compound; system; functional; remark; q_Bader(Hf) [e]; summed ligand Bader charge [e]; outward displacement of the Hf atom [angstrom]; shortest surface bond of the Hf atom [angstrom]; number of remaining Hf–surface bonds
surface-fluorinated monoclinic HfO2(-111) (F coverage: 18.3 atoms/nm²); top Hf atom (originally bonded to already come out onto the surface, 6.3 Å from its site, and has 6 F) carrying 2 NH3, in a rebuilt form of the surface, 1.31 nm² cell; r²SCAN+rVV10; "the surface has many rebuilt forms, and lower ones may exist; the surface is metastable, as it has a lower form"; 2.81; 0.27; -0.29; 2.15; 3
Cl-terminated m-HfO2(-111) (9.2 Cl nm⁻²); "top Hf atom (originally bonded to 4 O and 3 Cl) carrying 1 dmae (the surface has 1 Cl fewer; dmae = 2-dimethylaminoethoxide), 1.31 nm² cell"; r²SCAN+rVV10; includes the strain of a crowded layer; 2.53; -0.57; 3.36; 2.46; 2
amorphous HfOF2; top Hf atom (originally bonded to 6 F) carrying 4 Cl (the surface has 4 F fewer), 1.39 nm² cell; r²SCAN+rVV10; "a state may be metastable; one site of one small amorphous model"; 2.58; -2.50; 0.19; 1.99; 2
HfF4(100) with an extra HfF4 formula unit; added Hf atom (originally bonded to 6 F) carrying 2 Br (the surface has 2 F fewer), 1.52 nm² cell; r²SCAN+rVV10; -; 2.69; -1.12; 0.21; 2.05; 3
(100) HfF4; top Hf atom (originally bonded to 6 F) carrying 2 py (py = pyridine), 1.52 nm² cell; r²SCAN+rVV10; a state may be metastable; 2.88; 0.29; 0.17; 2.07; 5